{"compound": "SnHfCuO5", "space_group": "Cmc21", "method": "r2SCAN+rVV10", "net magnetization [μ_B/atom]": 0.00}
{"compound": "Ni2WV", "space_group": "I-4m2", "method": "r2SCAN", "net magnetization [μ_B/atom]": 0.70}
{"compound": "AgRu3Fe3", "space_group": "Cm", "method": "r2SCAN", "remark": "the magnetic order is undecided", "net magnetization [μ_B/atom]": 1.18}
{"compound": "Zr2MnS4", "space_group": "Fd-3m", "method": "r2SCAN", "net magnetization [μ_B/atom]": 0.58}
{"compound": "GeIrO3", "space_group": "Pmn21", "method": "r2SCAN", "net magnetization [μ_B/atom]": 0.00}
{"compound": "MoWB", "space_group": "P4/mbm", "method": "r2SCAN", "net magnetization [μ_B/atom]": 0.00}
{"compound": "Sn4CrTi2", "space_group": "C2/m", "method": "r2SCAN", "net magnetization [μ_B/atom]": 0.00}
{"compound": "Be3LiBO5", "space_group": "P21", "method": "r2SCAN", "net magnetization [μ_B/atom]": 0.00}
{"compound": "ScSiO3", "space_group": "P41212", "method": "r2SCAN", "net magnetization [μ_B/atom]": 0.00}
{"compound": "VTiSiO5", "space_group": "C2/c", "method": "r2SCAN+U", "net magnetization [μ_B/atom]": 0.00}
{"compound": "Gd4O5", "space_group": "Iba2", "method": "r2SCAN", "net magnetization [μ_B/atom]": 0.00}
{"compound": "Sc2FeYO6", "space_group": "P63/mmc", "method": "r2SCAN+U", "net magnetization [μ_B/atom]": 0.00}